Relaxed structures from a DFT study of interstitial Ta at the 90° Shockley partial in Si (Fd-3m)

They can include metastable forms and reference structures, such as a clean host or a free molecule. Learned potentials proposed many of the starting structures, and made any amorphous part.

The defect in the dipole's cell (Si576Ta, charge +1), relaxed in r2SCAN:
577
Lattice="18.8433 -18.9121 -0.0004 21.0148 18.9121 -0.0003 0 0 15.3992" pbc="T T T"
Si 16.469 -12.982 0.035
Si 23.085 -12.992 0.044
Si 18.682 -12.197 0.034
Si 25.257 -12.158 0.04
Si 11.935 -9.839 0.024
Si 7.472 -6.652 0.045
Si 9.703 -5.784 0.043
Si 30.754 3.401 0.038
Si 30.734 5.812 0.028
Si 32.964 6.677 0.036
Si 26.263 9.043 0.006
Si 28.496 9.862 0.025
Si 15.165 12.176 0.022
Si 21.753 12.209 0.031
Si 17.342 13.001 0.028
Si 23.968 12.996 0.042
Si 21.011 -16.152 0.091
Si 16.576 -15.34 0.069
Si 9.69 -3.369 0.065
Si 31.799 -2.905 0.081
Si 5.065 -2.749 0.1
Si 37.975 -0.391 0.143
Si 35.385 2.769 0.069
Si 8.648 2.899 0.129
Si 4.343 3.568 0.097
Si 17.248 15.352 0.07
Si 23.87 15.356 0.081
Si 19.424 16.16 0.078
Si 4.739 -0.393 0.248
Si 2.483 0.402 0.17
Si 35.732 0.415 0.169
Si 31.399 -0.621 0.423
Si 9.086 0.621 0.532
Si 29.177 -0.615 1.376
Si 11.354 0.632 1.428
Si 15.736 -0.393 1.698
Si 26.417 -3.551 1.848
Si 13.142 -3.469 1.825
Si 19.897 -3.541 1.84
Si 28.639 -2.867 1.816
Si 15.441 -2.738 1.824
Si 22.136 -2.742 1.841
Si 22.466 -0.399 1.796
Si 17.997 0.399 1.764
Si 24.764 0.368 1.794
Si 18.285 2.747 1.823
Si 25.023 2.716 1.849
Si 11.774 2.913 1.787
Si 27.333 3.429 1.834
Si 13.988 3.6 1.807
Si 20.524 3.55 1.836
Si 14.052 5.939 1.847
Si 15.303 -9.826 1.923
Si 21.949 -9.842 1.922
Si 28.519 -9.79 1.875
Si 17.533 -9.048 1.916
Si 24.145 -9.034 1.915
Si 30.727 -6.758 1.883
Si 17.559 -6.686 1.879
Si 24.162 -6.689 1.881
Si 19.791 -5.9 1.876
Si 26.363 -5.899 1.867
Si 13.083 -5.848 1.877
Si 27.374 5.83 1.891
Si 20.631 5.909 1.871
Si 29.618 6.644 1.945
Si 16.256 6.711 1.868
Si 22.866 6.693 1.881
Si 9.686 6.805 1.866
Si 29.615 9.045 1.948
Si 16.278 9.055 1.904
Si 22.9 9.058 1.918
Si 11.897 9.831 1.879
Si 25.132 9.841 1.927
Si 18.476 9.856 1.913
Si 18.44 12.209 1.95
Si 17.705 -16.139 2.005
Si 19.901 -15.347 2.008
Si 13.117 -12.992 1.962
Si 19.792 -12.991 1.966
Si 15.34 -12.194 1.955
Si 21.989 -12.197 1.963
Si 10.82 -9.016 1.95
Si 10.825 -6.613 1.955
Si 32.915 -5.973 1.955
Si 6.316 -5.886 1.976
Si 32.862 -3.642 2.006
Si 6.242 -3.514 2.014
Si 34.998 -2.76 2.002
Si 8.462 -2.648 2.026
Si 32.012 2.7 1.979
Si 5.44 2.769 2.033
Si 34.225 3.552 1.984
Si 7.568 3.663 2.041
Si 7.509 5.995 1.971
Si 25.106 12.214 1.962
Si 20.638 13.002 1.96
Si 20.536 15.358 2
Si 22.733 16.151 2.012
Si 1.422 -0.4 2.09
Si 34.711 -0.402 2.117
Si 39.035 0.414 2.07
Si 5.803 0.421 2.201
Si 32.478 0.372 2.218
Si 8.082 -0.31 2.389
Si 12.368 -0.301 3.421
Si 29.028 0.337 3.547
Si 14.661 0.409 3.596
Si 12.02 -2.643 3.742
Si 25.786 -0.467 3.743
Si 19.071 -0.401 3.693
Si 21.329 0.41 3.685
Si 28.63 2.686 3.702
Si 14.996 2.753 3.723
Si 17.219 3.544 3.749
Si 23.885 3.535 3.746
Si 10.772 3.762 3.737
Si 18.636 -9.844 3.848
Si 25.227 -9.82 3.845
Si 20.849 -9.057 3.843
Si 14.185 -9.028 3.845
Si 27.422 -9.038 3.801
Si 14.201 -6.653 3.807
Si 20.87 -6.704 3.807
Si 27.419 -6.715 3.79
Si 29.627 -6.005 3.799
Si 16.453 -5.895 3.798
Si 23.082 -5.912 3.805
Si 29.634 -3.683 3.777
Si 23.172 -3.567 3.771
Si 16.544 -3.535 3.755
Si 18.804 -2.751 3.756
Si 25.376 -2.771 3.795
Si 21.614 2.758 3.757
Si 17.322 5.901 3.787
Si 23.975 5.901 3.801
Si 10.779 6.067 3.777
Si 12.997 6.746 3.775
Si 19.538 6.701 3.798
Si 26.229 6.663 3.791
Si 12.999 9.066 3.795
Si 19.57 9.06 3.834
Si 26.262 9.051 3.846
Si 15.195 9.844 3.833
Si 21.786 9.849 3.845
Si 21.012 -16.151 3.943
Si 16.571 -15.342 3.924
Si 16.465 -12.984 3.888
Si 23.086 -12.991 3.894
Si 18.678 -12.202 3.886
Si 25.258 -12.155 3.89
Si 11.95 -9.816 3.875
Si 7.474 -6.653 3.896
Si 9.704 -5.785 3.893
Si 9.691 -3.369 3.915
Si 31.757 -2.817 3.903
Si 35.377 2.77 3.928
Si 30.862 3.493 3.906
Si 4.344 3.569 3.948
Si 30.779 5.873 3.875
Si 32.998 6.712 3.887
Si 28.498 9.859 3.874
Si 15.164 12.179 3.874
Si 21.753 12.21 3.881
Si 17.34 13.004 3.879
Si 23.968 12.995 3.891
Si 17.245 15.356 3.923
Si 23.87 15.356 3.932
Si 19.423 16.162 3.93
Si 5.065 -2.749 3.951
Si 37.977 -0.389 4.001
Si 2.482 0.403 4.029
Si 35.736 0.418 4.034
Si 8.647 2.899 3.978
Si 31.328 -0.489 4.119
Si 4.738 -0.393 4.103
Si 9.088 0.62 4.381
Si 11.356 0.632 5.276
Ta 27.239 0.911 5.366
Si 15.735 -0.394 5.545
Si 22.296 -0.416 5.642
Si 17.997 0.398 5.612
Si 24.532 0.398 5.591
Si 11.775 2.913 5.636
Si 28.518 -9.792 5.722
Si 30.731 -6.776 5.715
Si 17.548 -6.694 5.73
Si 24.157 -6.7 5.735
Si 13.082 -5.851 5.729
Si 19.779 -5.912 5.726
Si 26.367 -5.931 5.722
Si 19.868 -3.554 5.691
Si 26.427 -3.591 5.702
Si 13.142 -3.47 5.675
Si 28.642 -2.883 5.725
Si 22.105 -2.771 5.689
Si 15.442 -2.739 5.674
Si 18.285 2.746 5.67
Si 24.941 2.729 5.684
Si 27.374 3.481 5.69
Si 13.99 3.6 5.655
Si 20.525 3.551 5.683
Si 14.052 5.939 5.695
Si 20.631 5.91 5.719
Si 27.352 5.875 5.712
Si 16.257 6.71 5.716
Si 22.865 6.696 5.727
Si 9.686 6.803 5.714
Si 11.901 9.817 5.716
Si 13.108 -13.002 5.821
Si 19.789 -12.995 5.817
Si 15.332 -12.202 5.81
Si 21.987 -12.201 5.814
Si 15.296 -9.833 5.776
Si 21.945 -9.848 5.773
Si 17.526 -9.056 5.768
Si 10.818 -9.021 5.802
Si 24.142 -9.043 5.767
Si 10.823 -6.616 5.807
Si 6.317 -5.887 5.826
Si 32.9 -5.942 5.787
Si 32.833 -3.598 5.827
Si 34.981 -2.749 5.846
Si 29.234 -0.603 5.817
Si 7.509 5.993 5.821
Si 29.622 6.634 5.796
Si 29.61 9.04 5.802
Si 16.278 9.055 5.752
Si 22.899 9.06 5.764
Si 25.132 9.841 5.773
Si 18.475 9.857 5.762
Si 18.438 12.211 5.8
Si 25.107 12.214 5.81
Si 20.637 13.002 5.81
Si 17.701 -16.141 5.859
Si 19.898 -15.35 5.86
Si 6.243 -3.514 5.864
Si 8.463 -2.648 5.876
Si 1.413 -0.401 5.947
Si 34.628 -0.399 5.942
Si 39.021 0.41 5.935
Si 31.993 2.689 5.858
Si 5.441 2.768 5.883
Si 34.211 3.54 5.852
Si 7.569 3.662 5.891
Si 20.533 15.358 5.851
Si 22.731 16.15 5.863
Si 32.337 0.34 6.058
Si 5.806 0.421 6.053
Si 8.085 -0.31 6.24
Si 12.37 -0.301 7.271
Si 14.664 0.41 7.447
Si 27.414 -6.744 7.646
Si 29.636 -6.089 7.646
Si 29.646 -3.795 7.628
Si 23.149 -3.57 7.626
Si 16.536 -3.542 7.608
Si 18.795 -2.757 7.615
Si 25.362 -2.803 7.611
Si 12.02 -2.643 7.592
Si 25.53 -0.464 7.551
Si 19.046 -0.405 7.553
Si 21.293 0.414 7.585
Si 14.997 2.753 7.572
Si 21.606 2.76 7.607
Si 17.22 3.543 7.598
Si 23.875 3.545 7.635
Si 10.775 3.762 7.587
Si 17.323 5.9 7.635
Si 23.973 5.908 7.648
Si 10.78 6.067 7.626
Si 12.999 6.746 7.624
Si 19.538 6.701 7.648
Si 12.999 9.067 7.643
Si 16.46 -12.99 7.741
Si 23.083 -12.996 7.745
Si 18.673 -12.207 7.737
Si 25.255 -12.165 7.74
Si 11.929 -9.847 7.727
Si 18.632 -9.849 7.699
Si 25.221 -9.833 7.696
Si 20.845 -9.062 7.693
Si 27.416 -9.061 7.654
Si 14.168 -9.048 7.696
Si 7.473 -6.653 7.746
Si 14.19 -6.667 7.659
Si 20.862 -6.708 7.658
Si 16.444 -5.904 7.65
Si 23.072 -5.917 7.654
Si 9.703 -5.785 7.744
Si 27.743 0.308 7.69
Si 28.405 2.658 7.667
Si 30.744 3.377 7.749
Si 30.721 5.794 7.737
Si 26.229 6.661 7.663
Si 32.954 6.665 7.739
Si 19.57 9.059 7.682
Si 26.261 9.051 7.69
Si 21.786 9.848 7.693
Si 15.191 9.855 7.675
Si 28.497 9.859 7.727
Si 15.154 12.195 7.709
Si 21.753 12.209 7.729
Si 17.334 13.008 7.726
Si 23.968 12.994 7.739
Si 21.01 -16.155 7.793
Si 16.564 -15.349 7.777
Si 9.692 -3.369 7.765
Si 31.745 -2.857 7.769
Si 5.066 -2.749 7.801
Si 35.369 2.761 7.785
Si 8.65 2.899 7.828
Si 4.342 3.564 7.798
Si 17.233 15.36 7.768
Si 23.87 15.355 7.78
Si 19.412 16.161 7.778
Si 37.926 -0.395 7.851
Si 2.483 0.4 7.88
Si 35.658 0.4 7.884
Si 31.209 -0.57 7.978
Si 4.739 -0.394 7.953
Si 9.092 0.62 8.231
Si 11.36 0.633 9.127
Si 29.039 -0.654 9.269
Si 15.73 -0.394 9.401
Si 26.403 -3.602 9.544
Si 13.14 -3.472 9.526
Si 19.876 -3.55 9.547
Si 28.626 -2.944 9.521
Si 15.439 -2.74 9.527
Si 22.107 -2.748 9.548
Si 22.333 -0.393 9.516
Si 17.988 0.399 9.476
Si 24.559 0.423 9.488
Si 18.282 2.747 9.521
Si 11.777 2.915 9.486
Si 13.993 3.601 9.506
Si 20.521 3.552 9.54
Si 14.053 5.94 9.545
Si 21.942 -9.851 9.623
Si 15.29 -9.841 9.626
Si 28.519 -9.801 9.575
Si 17.521 -9.059 9.618
Si 24.137 -9.048 9.617
Si 30.738 -6.8 9.577
Si 17.547 -6.696 9.581
Si 24.149 -6.707 9.583
Si 32.904 -5.957 9.641
Si 13.08 -5.853 9.579
Si 19.778 -5.909 9.579
Si 26.354 -5.939 9.565
Si 24.951 2.754 9.562
Si 27.242 3.5 9.56
Si 20.629 5.91 9.57
Si 27.335 5.873 9.594
Si 16.258 6.712 9.563
Si 22.864 6.697 9.581
Si 9.687 6.796 9.565
Si 16.276 9.058 9.595
Si 22.898 9.06 9.613
Si 11.905 9.799 9.574
Si 25.131 9.84 9.623
Si 18.475 9.856 9.611
Si 18.436 12.211 9.646
Si 17.7 -16.145 9.708
Si 19.896 -15.353 9.71
Si 13.091 -13.02 9.668
Si 19.788 -12.998 9.667
Si 15.319 -12.212 9.658
Si 21.984 -12.204 9.664
Si 10.814 -9.024 9.653
Si 10.823 -6.619 9.657
Si 6.317 -5.887 9.676
Si 32.839 -3.618 9.689
Si 6.243 -3.514 9.713
Si 34.979 -2.754 9.701
Si 8.464 -2.648 9.726
Si 31.957 2.649 9.701
Si 5.441 2.766 9.732
Si 34.18 3.519 9.694
Si 7.569 3.659 9.74
Si 7.509 5.99 9.671
Si 29.598 6.628 9.652
Si 29.61 9.034 9.653
Si 25.107 12.213 9.657
Si 20.636 13 9.658
Si 20.53 15.357 9.697
Si 22.729 16.147 9.711
Si 1.403 -0.405 9.79
Si 34.569 -0.413 9.821
Si 39.005 0.405 9.771
Si 32.251 0.289 9.923
Si 5.808 0.42 9.901
Si 8.087 -0.31 10.089
Si 12.371 -0.301 11.124
Si 27.982 0.314 11.195
Si 25.701 -0.404 11.343
Si 14.664 0.411 11.304
Si 12.02 -2.643 11.443
Si 19.05 -0.401 11.415
Si 21.294 0.413 11.445
Si 14.998 2.755 11.425
Si 10.774 3.761 11.438
Si 18.635 -9.845 11.547
Si 25.223 -9.83 11.545
Si 20.849 -9.054 11.542
Si 27.418 -9.056 11.502
Si 14.167 -9.048 11.546
Si 14.191 -6.667 11.509
Si 20.874 -6.696 11.507
Si 27.416 -6.738 11.491
Si 29.636 -6.068 11.488
Si 16.444 -5.903 11.501
Si 23.087 -5.896 11.503
Si 29.644 -3.767 11.465
Si 16.537 -3.54 11.46
Si 23.183 -3.541 11.471
Si 18.796 -2.753 11.467
Si 25.401 -2.748 11.458
Si 28.394 2.653 11.45
Si 21.596 2.761 11.469
Si 17.222 3.545 11.452
Si 23.855 3.555 11.486
Si 17.323 5.903 11.486
Si 23.968 5.915 11.508
Si 10.78 6.066 11.48
Si 12.999 6.74 11.478
Si 19.54 6.699 11.502
Si 26.22 6.686 11.519
Si 13.002 9.059 11.501
Si 19.57 9.058 11.533
Si 15.195 9.843 11.525
Si 21.787 9.845 11.546
Si 21.013 -16.155 11.64
Si 16.559 -15.35 11.622
Si 16.458 -12.99 11.587
Si 23.085 -12.995 11.594
Si 18.673 -12.204 11.585
Si 25.256 -12.163 11.59
Si 11.929 -9.848 11.575
Si 7.473 -6.654 11.595
Si 9.703 -5.785 11.593
Si 9.692 -3.369 11.615
Si 31.767 -2.884 11.641
Si 5.065 -2.75 11.649
Si 35.361 2.758 11.627
Si 30.731 3.378 11.594
Si 4.344 3.565 11.646
Si 30.721 5.795 11.584
Si 32.952 6.665 11.588
Si 26.254 9.063 11.551
Si 28.494 9.86 11.576
Si 15.162 12.179 11.559
Si 21.752 12.206 11.579
Si 17.338 13.004 11.576
Si 23.969 12.989 11.59
Si 17.239 15.356 11.618
Si 23.87 15.351 11.629
Si 19.417 16.16 11.627
Si 37.929 -0.396 11.695
Si 2.482 0.4 11.719
Si 35.66 0.398 11.727
Si 8.649 2.898 11.678
Si 4.739 -0.394 11.797
Si 31.3 -0.604 11.982
Si 9.09 0.62 12.081
Si 29.064 -0.623 13.002
Si 11.357 0.632 12.977
Si 15.736 -0.393 13.257
Si 22.402 -0.39 13.344
Si 17.996 0.399 13.335
Si 24.661 0.406 13.301
Si 11.776 2.914 13.337
Si 28.517 -9.793 13.427
Si 30.734 -6.787 13.425
Si 17.554 -6.691 13.43
Si 24.159 -6.697 13.43
Si 13.081 -5.851 13.428
Si 19.786 -5.902 13.427
Si 26.363 -5.927 13.41
Si 26.428 -3.589 13.382
Si 13.141 -3.47 13.376
Si 19.889 -3.543 13.393
Si 28.643 -2.903 13.361
Si 15.44 -2.739 13.378
Si 22.124 -2.738 13.392
Si 18.285 2.748 13.379
Si 24.976 2.749 13.391
Si 27.274 3.49 13.376
Si 13.99 3.602 13.359
Si 20.524 3.55 13.402
Si 14.052 5.941 13.4
Si 20.631 5.909 13.427
Si 27.344 5.866 13.43
Si 16.257 6.711 13.415
Si 22.867 6.695 13.442
Si 9.685 6.802 13.417
Si 16.277 9.057 13.449
Si 11.901 9.81 13.424
Si 13.1 -13.011 13.515
Si 19.791 -12.994 13.514
Si 15.326 -12.205 13.506
Si 21.987 -12.2 13.512
Si 15.295 -9.835 13.474
Si 21.946 -9.846 13.471
Si 17.526 -9.054 13.467
Si 10.815 -9.02 13.501
Si 24.141 -9.04 13.465
Si 10.824 -6.617 13.506
Si 32.915 -5.985 13.495
Si 6.316 -5.886 13.525
Si 32.864 -3.657 13.542
Si 31.972 2.665 13.545
Si 34.193 3.531 13.54
Si 7.509 5.992 13.521
Si 29.601 6.635 13.497
Si 29.612 9.039 13.5
Si 22.899 9.059 13.471
Si 25.131 9.84 13.485
Si 18.476 9.855 13.461
Si 18.439 12.209 13.496
Si 25.106 12.213 13.514
Si 20.638 13 13.508
Si 20.534 15.356 13.546
Si 17.705 -16.142 13.55
Si 19.9 -15.349 13.555
Si 6.242 -3.514 13.562
Si 34.991 -2.761 13.553
Si 8.462 -2.648 13.575
Si 1.414 -0.403 13.633
Si 39.022 0.41 13.609
Si 5.441 2.767 13.582
Si 7.569 3.661 13.59
Si 22.732 16.147 13.559
Si 34.629 -0.412 13.689
Si 5.805 0.42 13.749
Si 32.351 0.321 13.83
Si 8.084 -0.31 13.938
Si 12.366 -0.301 14.973
Si 28.062 0.334 14.99
Si 25.773 -0.399 15.189
Si 14.657 0.41 15.15
Si 27.417 -6.717 15.345
Si 29.637 -6.042 15.338
Si 16.45 -5.899 15.349
Si 29.651 -3.736 15.314
Si 16.545 -3.536 15.307
Si 23.198 -3.531 15.315
Si 18.807 -2.75 15.313
Si 25.421 -2.738 15.298
Si 12.018 -2.643 15.291
Si 19.09 -0.4 15.26
Si 21.356 0.401 15.285
Si 28.428 2.666 15.273
Si 14.995 2.752 15.275
Si 21.624 2.752 15.32
Si 17.216 3.546 15.302
Si 23.895 3.531 15.335
Si 10.774 3.762 15.287
Si 17.321 5.903 15.338
Si 10.779 6.067 15.329
Si 12.996 6.75 15.33
Si 18.642 -9.838 15.396
Si 25.225 -9.824 15.394
Si 14.173 -9.041 15.394
Si 20.856 -9.048 15.391
Si 27.418 -9.04 15.354
Si 14.196 -6.661 15.357
Si 20.882 -6.69 15.355
Si 23.096 -5.887 15.35
Si 23.983 5.896 15.361
Si 19.537 6.702 15.351
Si 26.24 6.654 15.373
Si 12.997 9.073 15.354
Si 19.569 9.06 15.384
Si 15.196 9.842 15.381
Si 21.786 9.849 15.397
